Density: calculated and measured

### P4O10 (R3c)
| source | value | notes |
|---|---|---|
| experiment | 2.3 g/cm³ | H-form |
| experiment | 2.379 g/cm³ | M (rhombohedral), 78 K, gas volumetry |
| r2SCAN | 1.95 g/cm³ | calculated |

### luzonite (Cu3AsS4)
| source | value | notes |
|---|---|---|
| experiment | 4.4 g/cm³ | luzonite |
| experiment | 4.478 g/cm³ | luzonite, 299 K, X-ray diffraction |
| r2SCAN | 4.51 g/cm³ | calculated |
| HSE06 | 4.43 g/cm³ | calculated |
| PBEsol | 4.598 g/cm³ | calculated |

### KH2PO4 (I-42d)
| source | value | notes |
|---|---|---|
| experiment | 2.34 g/cm³ | single crystal, at 273 or 293 K |
| r2SCAN | 2.38 g/cm³ | calculated |

### CaNi5 (P6/mmm)
| source | value | notes |
|---|---|---|
| experiment | 6.61 g/cm³ | CaCu5 type, calculated from lattice parameters |
| PBEsol | 7.013 g/cm³ | calculated |
| PBE | 6.664 g/cm³ | calculated |
| r2SCAN | 6.9 g/cm³ | calculated |

### GdPS (Pnma)
| source | value | notes |
|---|---|---|
| experiment | 6.03 g/cm³ | single crystal, X-ray density, X-ray diffraction |
| r2SCAN | 5.93 g/cm³ | calculated |

### Hg2TeO3 (Pma2)
| source | value | notes |
|---|---|---|
| experiment | 8.12 g/cm³ | magnolite, X-ray |
| experiment | 8.108 g/cm³ | magnolite, calculated from X-ray cell |
| r²SCAN+rVV10 | 8.22 g/cm³ | calculated |
| r²SCAN+D4 | 7.96 g/cm³ | calculated |
| r²SCAN+D3(BJ) | 8.122 g/cm³ | calculated |

### cementite (Fe3C) (Pnma)
| source | value | notes |
|---|---|---|
| experiment | 7.68 g/cm³ | cohenite, calculated from X-ray cell |
| PBE | 7.775 g/cm³ | calculated |
| r2SCAN | 7.75 g/cm³ | calculated |

### Li2MnSnS4 (Pc)
| source | value | notes |
|---|---|---|
| experiment | 2.981 g/cm³ | β, monoclinic, calculated from X-ray cell |
| PBE | 2.93 g/cm³ | calculated |
| r2SCAN | 2.96 g/cm³ | calculated |

### PbSeO3 (P21/m)
| source | value | notes |
|---|---|---|
| experiment | 7.07 g/cm³ | molybdomenite, synthetic |
| experiment | 7 g/cm³ | monoclinic, 298 K |
| experiment | 7.12 g/cm³ | molybdomenite, monoclinic, X-ray density |
| experiment | 7.08 g/cm³ | monoclinic, X-ray density |
| r2SCAN | 6.95 g/cm³ | calculated |
| HSE06 | 6.76 g/cm³ | calculated |
| PBEsol | 7.104 g/cm³ | calculated |

### KLi2BO3 (Pnma)
| source | value | notes |
|---|---|---|
| experiment | 2.25 g/cm³ | single crystal, calculated from the measured cell, X-ray diffraction |
| experiment | 2.2 g/cm³ | single crystal, directly measured density |
| r2SCAN | 2.28 g/cm³ | calculated |
| r²SCAN+rVV10 | 2.32 g/cm³ | calculated |

### double perovskite Ba2DyNbO6
| source | value | notes |
|---|---|---|
| experiment | 6.89 g/cm³ | - |
| r2SCAN | 6.86 g/cm³ | calculated |
| r²SCANh | 6.91 g/cm³ | calculated |

### PuGa2 (P6/mmm)
| source | value | notes |
|---|---|---|
| experiment | 9.77 g/cm³ | AlB2 type, X-ray |
| r2SCAN | 9.67 g/cm³ | calculated |
| PBEsol | 10.98 g/cm³ | calculated |